Simulation summary

1. Rb3MnF6 in #88: r²SCAN+U volume 17.6 Å³ per atom